DFT results

1. wurtzite GaN (P63mc), interstitial F next to interstitial F, in its lowest form at each charge: HSE06 (remark: not checked against measurements) (1−/2−) thermodynamic transition level above the valence band edge 2.11 eV, pressure coefficient of ε(-1/-2) − E_V 9 meV/GPa, d[E_C − ε(-1/-2)]/dP 30 meV/GPa
2. interstitial F at the coincidence interface of B20 CoSi(001) with Ta-terminated WC-type TaN(0001), solute coverage 1 atom per 1.54 nm², 8:21 coincidence cell, 0° rotation, TaN strained -0.5% and -1.5%: r2SCAN (remark: not checked against measurements; an idealized interface, with no sites tried inside the TaN; may not be fully relaxed; the host has moments that may be an artifact; the interface was relaxed in a higher electronic state; the conductor would break within itself first) free surface segregation energy, bulk CoSi interstitial site → CoSi fracture surface (negative when surface-bound) -6.50 eV
3. ordered Hf0.5Zr0.5O2 (Pc), oxygen–hydrogen defect pair (O(i)–H(i)), polar orthorhombic phase, Hf and Zr in alternate (001) planes, charge 0, spin 1/2, about C1 symmetry, nucleus: O with 1 O at 2.05 Å, 2 Zr at 2.10 to 2.16 Å and 1 Hf at 2.20 Å, 2.05 Å from the atom with the most spin: PBEsol on HSE06 geometries (remark: this charge is never the stable one) isotropic hyperfine interaction with the oxygen-17 nucleus -43.3 MHz, b(¹⁷O) in A∥ = a + 2b -62.8 MHz, e²qQ/h for ¹⁷O -5.14 MHz, spin density integrated over the atom's Voronoi cell 0.398 electrons
4. gas-phase dissociative ionization e⁻ + BMe(NEt2) → BMe⁺ + NEt2 + 2 e⁻: PBE0-D3(BJ)//ωB97X-D3(BJ) (remark: not checked against measurements) thermochemical threshold at 0 K 12.82 eV
5. amorphous InGaZnO4, In atom (neighbours O at 2.09, 2.09, 2.21 and 2.27 Å; nearest metal In at 3.10 Å; 1.9 Å from the defect) with the most spin in its sphere at an O vacancy (charge +1; the missing O was bonded to 2 In and 1 Zn; nearest metals In at 1.9 Å, In at 2.2 Å, Zn at 2.5 Å, Ga at 3.4 Å and Ga at 3.6 Å): r2SCAN (remark: not checked against measurements; a learned potential made the glass; this method's Ga and In couplings were 30 to 70% too small in two measured radicals; the isotropic part lacks core polarization; this form is never the stable one in HSE06) A_iso(¹¹⁵In) 3571 MHz, smallest-magnitude eigenvalue of the In-115 hyperfine matrix 3495 MHz, intermediate-magnitude principal value of the ¹¹⁵In hyperfine tensor 3502 MHz, largest-magnitude principal value of the ¹¹⁵In hyperfine tensor 3717 MHz
6. La on Zr's site in a stack of monoclinic ZrO2(010) between TiN(001) electrodes with 5.5 more O per nm², 10.8 Å from the electrode's outer plane at interface 1, in the monoclinic ZrO2, at a site bonded to 7 O, 9.2×10¹³ per cm²: LAK (remark: one site in one model; not checked against measurements) defect formation energy (DFE) at the electrode's E_F, w.r.t. La(dhcp) and Zr(hcp) 1.85 eV
7. cyclopentadienyl on the Mo(110) surface, A = 1.75 nm²: optB88-vdW//rev-vdW-DF2 (remark: not checked against measurements; a forced packing, past saturation) mean reaction energy per adsorbate for forming the adlayer from CH4(g) and H2(g), at 4.6 nm⁻² 4.68 eV
8. the aqueous cleavage of the Sn-O bond of Sn(OH)3-OSi(OH)3 (a cluster model of a silicate of Sn) by F⁻, 3 further explicit waters, etchant at 1 mol/L, a path on which the metal first binds the new group: PBE0-D3(BJ)/SMD//B3LYP-D4 (remark: this method missed its lab check; includes the metal's uptake of water; the metal may hold too few waters; forms with a further bridge, which can be much lower, were left out) ΔG(separated reactants → product complex) at 25 °C -44.4 kJ mol⁻¹